DFT results

Mo on Al's site in α-Al2O3 (space group R-3c) was studied in hybrid DFT (HSE06) (remark: less sure for a partly filled d or f shell; the host's gap may be too narrow), where its E(0/-) - E_VBM equals 6.67 eV and its E_CBM - E(0/-) equals 1.44 eV.
Within DFT (r2SCAN), F_O in a-InGaZnO₄ (charge -1, as a fluoride ion, with two electrons trapped near it, with F bonded to Zn at 2.18 Å, In at 2.20 Å, Ga at 2.33 Å) (remark: a learned potential made the glass; in a larger cell the conduction band may take its electrons) is found to have a highest local vibrational mode frequency of the defect (harmonic, frozen host) of 324 cm^-1 and a q_Bader of that F of -0.82 e.
Within hybrid DFT (HSE06), an Y_Si center in quartz (SiO₂) (space group P3₂21, trigonal) (net magnetization 2 μB (q = +1), 1 μB (q = 0)) (remark: it has rearranged away from the named sites; the same atoms are lower as another defect; such energies were too low in their lab check) is found to have a vertical photoluminescence energy for electron capture at charge +1 of 4.98 eV and a vertical photoionization energy for hole emission from charge state +1 of 2.84 eV.
Within harmonic transition-state theory on rev-vdW-DF2, the surface reaction Ir(CH₂CHCH₂)₃_ads → Ir(CH₂CHCH₂)₂(CH₂CCH₂)_ads + H_ads on single-crystal Ir(211) (remark: this method missed its lab check on barriers) is found to have a log10 of the rate constant of the forward reaction in s⁻¹ at 200 °C of 1.6, a log10 of the rate constant of the forward reaction in s⁻¹ at 300 °C of 3.5, a log10 of the rate constant of the forward reaction in s⁻¹ at 400 °C of 4.9, a log10 of the reverse rate constant in s⁻¹ at 300 °C, per site at unit coverages of -5.5 and a log10 of the reaction probability per gas-surface collision at 300 °C of 0.0.
The Va_C-Va_C complex in 4H-SiC (C(h) and C(k) sites, total magnetization 1 μ_B (q = +3) and 0 μ_B (q = +2)) was studied in DD-r²SCAN (remark: the pair isn't bound at some charges; one vibration describes it poorly; such values missed their lab check), where its electron–phonon coupling strength (Huang–Rhys factor) in charge state +3, from the geometry of charge state +2 equals 25, its effective vibrational energy ħΩ of the charge +3 state along the +3/+2 configuration coordinate equals 23 meV, its electron–phonon coupling strength (Huang–Rhys factor) in charge state +2, from the geometry of charge state +3 equals 14 and its effective vibrational energy ħΩ of the charge +2 state along the +3/+2 configuration coordinate equals 42 meV.
Within ωB97M-V//r²SCAN+rVV10, the etch reaction ZrF4(s) + CO(g) → ZrF4(CO)(g) of bulk ZrF4 (space group C2/c) (remark: only r2SCAN+rVV10 has a lab check's verdict) is found to have an overall reaction energy per atom removed of 2.32 eV.
wurtzite AlN with Ca on 4.17% of the cation sites and Hf on 4.17% of the cation sites (stress-free, one quasi-random Al44Ca2Hf2N48 cell, uniform polarization reversal through the layered hexagonal structure) was studied in r²SCAN+rVV10, where its mean anion displacement relative to the cations equals 1.160 Å and its average effective charge carried by an anion during switching equals -2.98 e.
HfCp(NMe2)3 adsorbed on Si(100)-(2×1), with one Cl on each dimer atom (molecular adsorption, coverage 0.85 nm⁻²) was studied in r²SCAN+rVV10 (remark: the gap nearly closes, so it's sensitive to the cell and method), where its slab deformation energy equals 0.01 eV, its adsorbate strain energy (distortion/interaction analysis) equals 0.03 eV, its adsorbate-surface interaction energy E_int at the adsorbed geometry equals -0.63 eV and its nonlocal dispersion contribution to the adsorption energy equals -0.49 eV.
Within harmonic transition-state theory on optB88-vdW//rev-vdW-DF2, the surface reaction CH₃NHCH₂_ads → CH₃NHCH_ads + H_ads on single-crystal W(110) (remark: the same calculation in rev-vdW-DF2 missed its lab check on barriers) is found to have a log10 of the rate constant of the forward reaction in s⁻¹ at 200 °C of 8.3, a log10 of the rate constant of the forward reaction in s⁻¹ at 300 °C of 9.2, a log10 of the rate constant of the forward reaction in s⁻¹ at 400 °C of 9.8 and a log10 of the reverse rate constant in s⁻¹ at 300 °C, per site at unit coverages of 4.9.
The band of the O-H stretch of weakly hydrogen-bonded OH bonded to two Zr (one mode per cell) at the reacting site after the step O-H* + HfCl4 → O-HfCl3* + HCl on hydroxylated monoclinic ZrO2(-111), with 4.5 bridging OH per nm² (1.3 nm² cell) was studied in DFT-PBEsol (remark: the product may have lower forms), where its average interatomic distance in the bonds that stretch equals 0.983 Å.
CH₃CH* + O* → CH₂CH* + OH* on Cu(111) was studied in optB88-vdW//rev-vdW-DF2 (remark: the same calculation in rev-vdW-DF2 missed its lab check), where its activation energy relative to the separately adsorbed reactants equals 0.62 eV.
The band of the bend of NH bonded to two Si (mixed with the antisymmetric Si-N stretch of NH bonded to two Si; 9 modes per cell) on β-Si3N4(0001) with 6.0 Si-H and 6.0 NH per nm² (slab model with a cell area of 1.5 nm²) was studied in DFT-PBEsol (remark: such values missed their lab check in r2SCAN+rVV10), where its intensity-weighted band center in the harmonic approximation equals 1109 cm^-1.
A Nb_Hf center in HfO₂ (space group Pca2₁, orthorhombic) was studied in DFT (r2SCAN), where its d_min(Nb–O), q = 0 equals 2.04 Å, its displacement of Nb from the lattice site in charge state 0 equals 0.03 Å, its d_min(Nb–O), q = -1 equals 2.13 Å, its displacement of Nb from the lattice site in charge state -1 equals 0.04 Å, its d_min(Nb–O), q = -4 equals 2.13 Å and its displacement of Nb from the lattice site in charge state -4 equals 0.59 Å.
Within r²SCAN+rVV10, the reaction H2S → SH* + H* (dissociative adsorption) on Ru(0001), with a quarter layer of O in hcp hollows (2×2) (1.01 nm² cell) is found to have a d(H–S) at the TS (bond cleaved) of 1.63 Å and a lower bound on ν_imag at the transition state of 1134 cm^-1.
a C vacancy near the interface of SiO2 on 4H-SiC(11-20) (3.8 Å past interface 1 into 4H-SiC, position bonded to 4 silicon atoms) was studied in hybrid DFT (HSE06) (remark: one site in one model; this method missed its lab check), where its vertical transition level for charge +2 to +1 above the VBM of 4H-SiC equals 1.96 eV, its relaxation energy after the vertical transition from charge +2 to +1 equals 0.45 eV, its vertical transition level for charge +1 to +2 above the VBM of 4H-SiC equals 0.86 eV, its relaxation energy after the vertical transition from charge +1 to +2 equals 0.65 eV and its ΔQ = (Σ m_i ΔR_i²)^½ between charge states +2 and +1 equals 1.9 amu^½ Å.
Within optB88-vdW//rev-vdW-DF2, silicon adlayer on Ti₅Si₃(0001) with mixed Si/Ti termination (periodic surface cell of 1.44 square nanometres) (remark: not checked against measurements; the program warned about an electronic state) is found to have an E_f per adsorbate at 0.7 nm⁻² (average, referenced to SiH₄(g) and H₂(g)) of -0.37 eV.